Compound; Symmetry; Method; Result
VNb5Fe2Se20; No. 6; HSE06; calculated band gap 0.00 eV
C14 Laves phase Tc2Sc; -; r2SCAN; "states at the Fermi level per eV per atom of its element (Sc 3d) 0.55; states at the Fermi level per eV per atom of its element (Tc 4d) 1.13"
Hg2P2O7·2H2O; No. 2; r2SCAN; "hole mass (at 7° from c) 3.8 m_e; hole mass (at 14° from the normal to the bc plane) 10 m_e"
NaMn(AsO4)(CO3); P21; r2SCAN+U; "field gradient Vzz (Na) -1.34 ×10²¹ V/m²; field gradient's asymmetry (Na) 0.97; quadrupole coupling size (Na) 3.36 MHz; highest NQR line (Na) 1.92 MHz; field gradient Vzz (Mn) 0.42 ×10²¹ V/m²; field gradient's asymmetry (Mn) 0.78"
Hf2CTe; No. 194; r2SCAN; "colour CIELAB (L*) 73; colour CIELAB (a*) 2; colour CIELAB (b*) 12; colour CIELAB (C*) 12"
NiRuP6; C2/m; r2SCAN; "interband ε2 (3 eV) 20; interband ε2 (5 eV) 14"
CuMg2Ca; No. 63; r2SCAN; states at the Fermi level 0.48 per eV per atom
Ga5ZnSr2; No. 63; r2SCAN; "colour CIELAB (L*) 80; colour CIELAB (a*) -1; colour CIELAB (b*) -1; colour CIELAB (C*) 1"
ScYSb2; No. 59; r2SCAN+rVV10; "unscreened plasma energy of free electrons 2.46 eV; lowest plasmon 15.22 eV; sunlight absorbed by an opaque piece 57 %; daylight through a 10 nm film 32 %; width of hyperbolic range 0.00 eV; mean interband ε2 from 800 to 2500 nm 10"
CuSr2Ge2O7; No. 113; r2SCAN; "Neel temperature 1.9 K; mean field temperature 4.5 K; Curie Weiss temperature -4.5 K; magnon bandwidth 2.3 meV; fastest magnon speed 1.5 km/s"
Cs3ClF2; No. 164; r2SCAN+rVV10; "electron density of states mass 0.53 m_e; effective density of conduction states at 300 K 9.6e+18 per cm³; distance to the next conduction band 0.76 eV; hole mass 11 m_e; hole density of states mass 15 m_e; effective density of valence states at 300 K 1.5e+21 per cm³"
In3RuY3Si2; No. 189; r2SCAN; "nearest neighbours (In–Si) 2.79 Å; nearest neighbours (Ru–In) 2.79 Å; nearest neighbours (Y–Ru) 2.95 Å"